r2SCAN run on rhombohedral Hf4NbC5 (space group R-3m) finished: (ρλ)_max (worst transport axis) = 23.2 ×10⁻¹⁶ Ω m²
r2SCAN run on Ti4Mn3Co (space group Pmmm) finished: (ρλ)_max (worst transport axis) = 12.8 ×10⁻¹⁶ Ω m², degree of spin polarization of the current = -6 %
r2SCAN run on hexagonal HfNiIr (space group P63/mmc) finished: (ρλ)_max (worst transport axis) = 13.8 ×10⁻¹⁶ Ω m²
r2SCAN run on rhombohedral Y4Rh2Cu (space group R-3m) finished: (ρλ)_max (worst transport axis) = 15.2 ×10⁻¹⁶ Ω m²
r2SCAN run on Y2Au3Si2 (space group C2/m) finished: (ρλ)_max (worst transport axis) = 47.7 ×10⁻¹⁶ Ω m²
r2SCAN run on tetragonal SrCaLa2Co (space group P4/mmm) finished: (ρλ)_max (worst transport axis) = 23.9 ×10⁻¹⁶ Ω m²
r2SCAN run on tetragonal Y2CoGa4Ge2 (space group I4/mmm) finished: (ρλ)_max (worst transport axis) = 71.3 ×10⁻¹⁶ Ω m²
r2SCAN run on tetragonal Rh2MnSi (space group P4/mmm) finished: (ρλ)_max (worst transport axis) = 29.7 ×10⁻¹⁶ Ω m²
r2SCAN run on orthorhombic ErReB4 (space group Pbam) finished: (ρλ)_max (worst transport axis) = 42.0 ×10⁻¹⁶ Ω m²
r2SCAN run on tetragonal YMg4Rh5 (space group P4/mmm) finished: (ρλ)_max (worst transport axis) = 16.1 ×10⁻¹⁶ Ω m²
r2SCAN run on orthorhombic CeRhGe (space group Pnma) finished: (ρλ)_max (worst transport axis) = 23.5 ×10⁻¹⁶ Ω m², degree of spin polarization of the current = -56 %
r2SCAN run on tetragonal YSc2MgN (space group P4/mmm) finished: (ρλ)_max (worst transport axis) = 31.7 ×10⁻¹⁶ Ω m², degree of spin polarization of the current = -12 %
r2SCAN run on tetragonal Ca2Cu3AgSb4 (space group P-4m2) finished: (ρλ)_max (worst transport axis) = 87.0 ×10⁻¹⁶ Ω m²
r2SCAN run on monoclinic ScHfAu6 (space group C2/m) finished: (ρλ)_max (worst transport axis) = 19.6 ×10⁻¹⁶ Ω m²
r2SCAN run on rhombohedral Fe6CoPt (space group R-3m) finished: (ρλ)_max (worst transport axis) = 12.5 ×10⁻¹⁶ Ω m², degree of spin polarization of the current = 81 %
r2SCAN run on Sc5RhIr4 (space group P4/mmm) finished: (ρλ)_max (worst transport axis) = 35.6 ×10⁻¹⁶ Ω m²